DFT results

The neutral Hf vacancy (site 1 of 2) in C6Hf3NbTa2 [P-1] (24-atom simulation cell, with respect to the elemental phases) was studied in OFR2 (remark: doubtful: it includes the strain energy of another functional's geometry), where its defect formation enthalpy ΔH_f equals 6.60 eV.

The neutral Ba vacancy in BaBiLaNiO6 [Cm] (40-atom simulation cell, with respect to the elemental phases) was studied in SCAN+rVV10 (remark: doubtful: it includes the strain energy of another functional's geometry), where its defect formation enthalpy ΔH_f equals 8.07 eV.

Within r2SCAN+rVV10, the neutral Al vacancy (site 1 of 2) in AlAs3Ga2 [R3] (48-atom simulation cell, with respect to the elemental phases) (remark: doubtful: it includes the strain energy of another functional's geometry) is found to have a defect formation enthalpy ΔH_f of 4.34 eV.

The neutral Ir vacancy in Ca2Ir3Si [R-3m] (24-atom simulation cell, with respect to the elemental phases) was studied in r2SCAN meta-GGA, where its defect formation enthalpy ΔH_f equals 1.39 eV.

Within r2SCAN meta-GGA, a neutral Ta vacancy (next to 12 Mn and 4 Ta) in TaMn3 [P3m1] (36-atom cell, Ta-rich) (remark: not the ground state; doubtful: the cells may be in different spin or electronic states, so their differences needn't come from the stated change) is found to have a defect formation enthalpy ΔH_f of 3.22 eV.

Within SCAN+rVV10, neutral H at an interstitial site in BiPdTe [P213] (24-atom simulation cell, with respect to the elemental phases) (remark: doubtful: it includes the strain energy of another functional's geometry) is found to have a defect formation enthalpy ΔH_f of 0.60 eV.

Neutral Pd on the Pt site in CuHfPdPt [I-4m2] (32-atom simulation cell, with respect to the elemental phases) was studied in DFT (PBEsol), where its defect formation enthalpy ΔH_f equals 0.46 eV.

The neutral Pt vacancy (next to 3 Ag and 9 Pt) in AgPt4 [R-3m] (Ag-rich environment, 35 atoms per supercell) was studied in vdW-DF2 (remark: doubtful: it includes the strain energy of another functional's geometry), where its defect formation enthalpy ΔH_f equals -0.33 eV.

Neutral Zr on the Ge site in Ge3NZr5 [P63/mcm] (36-atom simulation cell, with respect to the elemental phases) was studied in DFT (PBEsol), where its defect formation enthalpy ΔH_f equals 3.58 eV.

Within SevenNet-l3i5 (machine-learned potential), a neutral Sr vacancy in Sr2Pd3InGe4 [P-4m2] (30-atom cell, from the pure elements) is found to have a defect formation enthalpy ΔH_f of 2.94 eV.

Within MACE-MPA-0 (machine-learned potential), a neutral N vacancy in rock-salt ZrN [Fm-3m] (32-atom cell, N-rich) is found to have a defect formation enthalpy ΔH_f of 2.98 eV.

The neutral Sb vacancy (4-fold site) in AgLaSb2 [P4/nmm] (32-atom simulation cell, with respect to the elemental phases) was studied in DFT (PBEsol), where its defect formation enthalpy ΔH_f equals 2.07 eV.

A neutral Co-on-Au antisite in Sc5Co2Au [Fmmm] (32-atom cell, from the pure elements) was studied in DFT-LDA (remark: doubtful: it includes the strain energy of another functional's geometry), where its defect formation enthalpy ΔH_f equals 1.68 eV.

Within DFT (PBEsol), a neutral In vacancy in Mg4In2N [I41/amd] (28-atom cell, from the pure elements) is found to have a defect formation enthalpy ΔH_f of 1.33 eV.

Within PET-OMat-S (machine-learned potential), the neutral vanadium vacancy in FeGaSe8V3 [R3m] (26-atom simulation cell, with respect to the elemental phases) is found to have a defect formation enthalpy ΔH_f of 2.96 eV.

A neutral S interstitial in S2Sb6Te7 [P-1] (30-atom simulation cell, with respect to the elemental phases) was studied in PET-OMAD-S+D3(BJ) (machine-learned potential), where its defect formation enthalpy ΔH_f equals 0.91 eV.

Within r2SCAN+rVV10, neutral Cu at an interstitial site in BaO6PbZr2 [Cm] (30-atom simulation cell, with respect to the elemental phases) is found to have a defect formation enthalpy ΔH_f of 2.90 eV.

The neutral Si vacancy (6-fold site) in Cu2Sc2Si3 [P21/m] (28-atom simulation cell, with respect to the elemental phases) was studied in DFT (PBEsol), where its defect formation enthalpy ΔH_f equals 2.60 eV.

Within PET-OMat-S (machine-learned potential), the neutral S vacancy (site 1 of 2) in BaHf4S8 [R-3m] (26-atom simulation cell, with respect to the elemental phases) is found to have a defect formation enthalpy ΔH_f of 3.94 eV.

The neutral Se vacancy (next to 3 Hg and 1 Zn) in Cd3Hg3Se8Zn2 [Cmm2] (32-atom simulation cell, with respect to the elemental phases) was studied in DFT-LDA (remark: doubtful: it includes the strain energy of another functional's geometry), where its defect formation enthalpy ΔH_f equals 2.24 eV.

The neutral Y vacancy in Mg8YZn4 [C2/m] (52-atom simulation cell, with respect to the elemental phases) was studied in HSE06 hybrid DFT (remark: doubtful: it includes the strain energy of another functional's geometry), where its defect formation enthalpy ΔH_f equals 2.35 eV.

Within AM05, a neutral Si interstitial in Y3AuAl3Si2 [P31m] (27-atom cell, from the pure elements) (remark: doubtful: it includes the strain energy of another functional's geometry) is found to have a defect formation enthalpy ΔH_f of 2.60 eV.

The neutral C vacancy in Ag3C6CdN6Rb [P312] (34-atom simulation cell, with respect to the elemental phases) was studied in HSE06 hybrid DFT (remark: doubtful: it includes the strain energy of another functional's geometry), where its defect formation enthalpy ΔH_f equals 3.19 eV.

Neutral Pd on the Mn site in HfMnPd6 [P4/mmm] (32-atom simulation cell, with respect to the elemental phases) was studied in TM (remark: doubtful: it includes the strain energy of another functional's geometry), where its defect formation enthalpy ΔH_f equals 0.99 eV.